First-principles data

| Formula | Symmetry | Case | Method | Result |
|---|---|---|---|---|
| Hf2SiGe | C2/m | on the lattice of Ti2SiGe | optB88-vdW | density of states N(E) averaged over approximately EF ± 0.2 eV 0.293 states/eV per atom; ⟨vF⟩ 6.005 10⁵ m/s |
| HfZrO4 | Cmmm | +1% uniaxial strain along [100] | WC | volume per atom 12.7 Å3/atom |
| rhombohedral Rb4PtPdF12 | R-3m, #166 | at 1.5 GPa | PBE | lattice parameter a 6.061 Å; c-axis lattice parameter 29.70 Å; ρ 4.594 g/cm3; mean NN distance 2.193 Å; shortest center-to-vertex distance in the F coordination polyhedron 1.939 Å; longest F–X distance (X = first-shell neighbor) 1.969 Å |
| Cu6PdSn | P4/mmm | - | SevenNet-l3i5 (machine-learned potential) | lowest optical-branch frequency at the BZ center (negative for an imaginary mode) 92.17 1/cm |
| tetragonal BaCaTiO4 | I4mm, #107 | +1.6% biaxial strain in the (100) plane, other dimensions held | PBEsol | mean NN distance 2.124 Å; shortest center-to-vertex distance in the Ba coordination polyhedron 2.538 Å; longest Ba–X distance (X = first-shell neighbor) 2.844 Å |
| LuScMn2O6 | P-3m1 | - | MACE-MPA-0 (machine-learned potential) | volume per atom 12.2 Å3/atom |
| rhombohedral WSTe | R3m, #160 | - | r²SCAN+D3(BJ) | volume per atom 21.2 Å3/atom |
| tetragonal BaCaNb2O6 | P4/mmm, #123 | -1% biaxial strain in the (001) plane | PBEsol | volume per atom 12.9 Å3/atom |